Simulation summary

* rhombohedral potassium tantalate (KTaO₃) [R3̄, #148]: r²SCAN density 5.85 g/cc, ΔE vs. competing phases 49 meV/atom, cohesive energy 6.34 eV/atom [observed: KTaO3 (cubic, Pm-3m): density = 7.015 g/cm³ (single crystal)]
* tetragonal Ga₂ZnCo [P4̄2₁m, #113]: GGA-PBE ΔH_f -0.22 eV/atom
* monoclinic Sn₉Si₁₆O₃₀S₂₀ [C2, #5]: r2SCAN+rVV10 shear modulus μ 17 GPa, tensile modulus 43 GPa
* rhombohedral Ac₃Li₂NaP₄ [R3̄m, #166]: r2SCAN+rVV10 density 5.70 g/cc, cohesive energy 4.35 eV/atom
* hexagonal MoVB₄ [P6/mmm, #191]: r²SCAN atomic volume 8.2 Å3/atom
* tetragonal Be₂Pt [I4/mmm, #139]: r²SCAN atomic volume 11.4 Å3/atom
* rhombohedral Mn₅O₈ [R3̄m, #166]: PBE+U magnetization M 1.46 μB per atom
* monoclinic WTa₃SiTe₄ [C2/m, #12]: r2SCAN+rVV10 ΔH_f -0.46 eV/atom